DFT results

crystal	symmetry	case	method	remark	result
hexagonal lanthana	#164	substitutional Co impurity at the La site, charge 0, spin 2, about Cs symmetry, nucleus: O with 1 Co at 1.95 Å and 3 La at 2.35 to 2.36 Å, 1.95 Å from the atom with the most spin	HSE06	-	p contribution to the site's PAW-sphere spin magnetisation 0.141 electrons
Mn adatom on free-standing monolayer 2H-MoS2	-	-	dielectric-dependent range-separated hybrid r2SCAN	a charge is only barely stable; such values missed their lab check	(+/2+) CTL above the VBM 0.04 eV; (+/2+) CTL below the CBM 2.72 eV; (+2/+1) charge transition level relative to the vacuum level -6.62 eV
bare AlN(10-10)	-	C atom (bonded to 3 C) of adsorbed Pt(MeCp)Me3 (with a ligand detached from its metal), coverage 1.08 per nm²	r2SCAN on r2SCAN+rVV10 geometries	partly dissociated, with a bond stretched by over 18%	Bader effective charge of carbon in the ground state 0.03 e; final-state partial charge on C from Bader analysis, including the charge of the core hole -1.20 e; change in adsorbate Bader electron population from the ground state to the core-hole state (overestimates electron transfer) 0.24
antipolar Pbca phase of HfO2 with Al and Ta substituted on 6.25% and 6.25% of the cation sites, respectively	-	clamped to the polar phase's (001) plane at +2% biaxial strain, in its own lowest orientation, one quasi-random Hf28Al2Ta2O64 cell	PBEsol	not checked against measurements	total energy referenced to the monoclinic film 94.8 meV per formula unit
(2×1)-reconstructed Si(100) surface with each dimer atom capped by one F	-	surface F atom (bonded to Al of the adsorbate; 1.0 Å below the adsorbate-free surface's top heavy atom) beside reacted AlEt3 (split into C4H10AlF (with F from the slab, on F) and C2H5 (on Si)), coverage 0.85 per nm²	PBEsol ΔSCF on r2SCAN+rVV10 geometries	its lab check passed, but had no case like this; other products may be lower	BE(F 1s) relative to E_vac of the surface prior to adsorption (single-line experimental calibration) 690.57 eV
aluminum arsenide	-	substitutional Si impurity at the Al site complexed with a substitutional Be impurity at the Al site, charge 0, atom: Si with 4 As at 2.38 to 2.41 Å, part of the defect	PBEsol ΔSCF on r2SCAN geometries	such values missed their lab check; one k-point can split like atoms by about 0.3 eV; the frozen core may make Si's shifts 10 to 20% too large	Si 2p binding energy minus that of silicon substituting for aluminum in charge state +1 -0.34 eV
aqueous [Bi(SO4)2(H2O)6]⁻	-	distorted dodecahedral, singlet, ligand bound by 2 sulfuryl O; ligand, in any protonation state: sulfate	B3LYP-D4/C-PCM with no outer waters	-	bond length r(O-H) at the H bearing the most positive charge 0.971 Å; zero point energy E_ZP 473.2 kJ mol⁻¹; bismuth coordination number (CN) 8
amorphous indium-gallium oxide (1:1 In:Ga)	-	Ga atom (bonded to 4 O; 3.92 Å from the defect) at an O vacancy holding two H (charge 0; as two H on metals; the missing O was bonded to 2 In and 2 Ga; nearest metals Ga at 2.2 Å, Ga at 2.2 Å, In at 2.3 Å, In at 2.8 Å and In at 3.4 Å)	r2SCAN	not checked against measurements; a learned potential made the glass; with the core hole its sign may differ	Ga 1s binding energy shift without final-state effects, relative to the Ga average in the defect-free film 0.32 eV; initial-state Ga 1s core-level binding energy shift relative to the same atom in the defect-free structure 0.01 eV
additional O atom in a-Ru50Ti50	-	mean over cells, without zero-point energy	PBEsol on rescaled r2SCAN geometries	not checked against measurements; a learned potential made the glass	lowest site solution energy per atom referenced to gaseous O2 in its triplet state -4.28 eV
β-Si3N4(0001) with 6.0 NH2 and 6.0 NH per nm²	-	etch step (*N)2(*NH)SiF + HF(g) + HF(g) → (*N)(*NH)SiF2 + *NH + HF(g) (HF breaking the Si-N back bond (to *N), with a second HF as the proton's relay), 1.50 nm² cell	RPBE//r2SCAN+rVV10	not checked against measurements; a proton is already shared or passed in the adsorbed state	total co-adsorption energy of the two molecules in the initial state, negative for binding -1.04 eV
α-quartz SiO2	P3221	As on Si's site next to Ga on Si's site, charge +1, spin 1/2, about C1 symmetry, nucleus: O with 2 Si at 1.59 to 1.63 Å, 2.55 Å from the atom with the most spin	HSE06	HSE06, which gave the structure, may spread the hole too far	p contribution to the site's PAW-sphere spin magnetisation 0.053 electrons
Sn on Zn's site near the interface of amorphous Al2O3 on ZnO(11-20)	-	2.3 Å into the ZnO from interface 1	HSE06	one site in one model; one charge is only metastable; this method missed its lab check	E(+2/+1) − E_V, with E_V of ZnO 2.62 eV; E(+2/0) − E_V, with E_V of ZnO 2.58 eV; E(+1/0) − E_V, with E_V of ZnO 2.53 eV
table salt	#225	in shear on (110) along [1-10], other stresses relaxed	r2SCAN	this method missed its lab check; in r2SCAN an instability sets in before the peak	theoretical shear strength at the first true-stress peak 3.06 GPa; ratio of ideal shear strength to shear modulus 0.128
clean W(110)	-	ordered monolayer of the carboxylic acid C7HF5O2 (R-COOH → RCOO* + ½ H2, R = pentafluorophenyl), 4.04 molecules per nm², 2 per cell	r2SCAN+rVV10 on rev-vdW-DF2 geometries	this kind of calculation missed its lab check; such changes were mostly too negative	overlayer-induced change in work function ΔW -0.26 eV
Al adatom, Se side, on free-standing monolayer Janus 2H-MoSSe	-	-	HSE06	depends on the cell's size; not checked against measurements	binding energy of the free neutral atom to the sheet (positive if bound) 0.97 eV
m-hafnia	-	substitutional Ta impurity at the Hf site complexed with a substitutional Ba impurity at the Hf site, charge -2, spin 1/2, about C1 symmetry, nucleus: Hf with 7 O at 2.04 to 2.23 Å, 3.38 Å from the atom with the most spin	r2SCAN on HSE06 geometries	-	spin density integrated over the atom's Voronoi cell 0.009 electrons